Calculated properties

Crystal  Space group  System  observed  Theory  Remark  Result
rhombohedral Bi1 C1 Pa2  R-3m, no. 166  -  -  r2SCAN  -  net spin moment 0.00 μB/atom
Hf3CS2  P63/mmc  -  -  HSE06, intrinsic part, bands filled at 300 K  -  intrinsic spin Hall conductivity calculated with HSE06 -461 ħ/e S/cm; collinear spin Hall conductivity from HSE06 with spins parallel to the spin current 93 ħ/e S/cm
breyite (CaSiO3)  P-1  -  density 2.91 g/cm³ (wollastonite, triclinic, approximate, natural mineral)  r2SCAN  -  density ρ 3.08 g cm⁻³; signed distance to the hull of all other phases (positive above) 14 meV atom⁻¹; cohesive energy 6.32 eV atom⁻¹
RaAu  Cmcm  wavelength: 633, thickness: 10  -  r2SCAN  -  yellowness (b*) 18; C* value in CIELAB colour space 19; α_sol (flat surface) 48 %; visible light transmittance of a film 10 nm thick 54 %; bandwidth of hyperbolic dispersion 0.00 eV; 633 nm reflectivity contrast between light polarizations 7 points
trigonal B6 C6 Li5  P-31m, no. 162  spin-orbit: if heavy  -  anisotropic Eliashberg theory in r²SCAN  -  anisotropic Eliashberg Tc (r2SCAN, with any spin-orbit correction) 61.6 K
rhombohedral Mo1 Na1 O2  R-3m, no. 166  -  -  r²SCAN+U  -  ΔHf -1.98 eV atom⁻¹
tetragonal Li1 O1 Sr1  P4/nmm, no. 129  -  -  r2SCAN  -  elastic shear modulus 30 GPa; elastic modulus 75 GPa
tetragonal Ag1 In1 Si1 Te4  I-4, no. 82  temperature: 900, bands: hse06, carriers: electrons, doping: 19  -  strained cells' stresses (r²SCAN)  -  longitudinal (P-wave) modulus fed into AMSET 52 GPa
cubic La1 O8 Sr7  Fm-3m, no. 225  -  -  r²SCAN+rVV10  -  volume per atom 16.9 A^3/atom
trigonal As2 C12 Y3  P-3m1, no. 164  spin-orbit: if heavy  -  phonons alone in r²SCAN, at 300 K  -  resistivity due to phonon scattering at 300 K, calculated with the r2SCAN functional and any correction for spin-orbit interaction 16.38 μΩ-cm; electron MFP at 300 K (r²SCAN, incl. SOC correction if any) 14.6 nm
monoclinic Br1 F3 O4 Sb4  Pc, no. 7  -  -  r²SCAN+rVV10  -  bulk elastic modulus 26 GPa
Rh3B2  R-3c  -  -  r2SCAN  -  volume per atom 11.0 A^3/atom
chalcopyrite copper indium ditelluride  -  -  band gap 0.95 eV (chalcopyrite, 298 K)  HSE06  -  calculated band-gap energy 0.97 eV
C14 Laves phase YTc2  -  (10-11) slab  -  r2SCAN  -  work function φ 2.98 eV
LiPd3H4  Pbam  -  -  r2SCAN  -  signed distance to the hull of all other phases (positive above) 36 meV atom⁻¹; density of states at the Fermi energy 0.16 per eV per atom
trigonal Au1 Cu1 In1 Sb1  P3m1, no. 156  -  -  r2SCAN  -  density ρ 9.98 g cm⁻³; cohesive energy 3.19 eV atom⁻¹; density of states at the Fermi energy 0.297 per eV per atom
KNaSnSi3As6  C2/c  -  -  r2SCAN  -  ΔHf -0.30 eV atom⁻¹
Li2Ir  P6/mmm  -  -  PBEsol  -  calculated band-gap energy 0.00 eV
rhombohedral Al1 Co1 O3  R-3, no. 148  temperature: 300, grain: 20  -  Boltzmann equation in r²SCAN  -  BTE-calculated mean phonon thermal conductivity κph at 300 K using the r²SCAN functional 43.21 W/m-K; r2SCAN BTE phonon thermal conductivity κph in the direction of poorest heat conduction at 300 K 41.82 W/m-K; κph anisotropy ratio (max/min, 300 K, r2SCAN-BTE) 1.05; mean fractional phonon linewidth at T = 300 K from r²SCAN Boltzmann transport calculations 0.47 %; proportion of κL due to wave-like phonon tunnelling at 300 K (Boltzmann equation, r2SCAN) 0.56 %; average lattice thermal conductivity at 300 K for a grain size of 20 nm (r2SCAN) 11.7 W/m-K
gamma-molybdenum monocarbide  P-6m2, no. 187  -  -  r2SCAN  -  bandwidth of hyperbolic dispersion 0.02 eV; C* value in CIELAB colour space 5; CIELAB lightness 76; colour coordinate a* 1; yellowness (b*) -5; lowest plasma energy Ep over electric-field directions 3.76 eV
tetragonal ordered Hg0.5Zn0.5S  I-42d, no. 122  -  -  r²SCANh  without LO-TO splitting  ω_max(Γ) 319 cm^-1
InGaTe2  R3m  temperature: 300  -  Boltzmann equation in r²SCAN+rVV10  -  BTE-calculated mean phonon thermal conductivity κph at 300 K using the r²SCAN functional 7.22 W/m-K; r2SCAN BTE phonon thermal conductivity κph in the direction of poorest heat conduction at 300 K 1.29 W/m-K; κph anisotropy ratio (max/min, 300 K, r2SCAN-BTE) 7.92; mean fractional phonon linewidth at T = 300 K from r²SCAN Boltzmann transport calculations 0.85 %; proportion of κL due to wave-like phonon tunnelling at 300 K (Boltzmann equation, r2SCAN) 0.31 %
monoclinic O1 Ta8 Ti2  C2/m, no. 12  -  -  r2SCAN  -  volume per atom 16.5 A^3/atom
rhombohedral ordered Ga0.2Al0.8P  R3m, no. 160  -  -  r²SCAN+rVV10  -  volume per atom 20.4 A^3/atom